## Cs₂As₂TeSSe₄ (P1)
DFT-HSE06 results
remark: doubtful: it relaxed to a cell whose proportions differ from the given one's by over 8%
electron band mass: 0.64 m₀

## Pd₂Al₃Sn (Pn-3m)
SCAN+rVV10 results
density of electronic states g(E) within roughly 0.4 eV on either side of the Fermi level: 0.335 states/eV per atom